| Compound | Space group | Case | Functional | Remark | Isotropic ⁶⁹Ga hyperfine coupling a [MHz] | Axial ⁶⁹Ga hyperfine coupling b (A∥ = a + 2b) [MHz] |
|---|---|---|---|---|---|---|
| wurtzite gallium nitride | P6_3mc | magnesium-arsenic pair (Mg_Ga–As_N), charge 0, spin 1/2, about C3v symmetry, nucleus: Ga with 3 N at 1.92 to 1.94 Å and 1 As at 2.29 Å, 2.29 Å from the atom with the most spin, mean of 3 alike | HSE06 | the isotropic part lacks core polarization | -38.0 | 4.89 |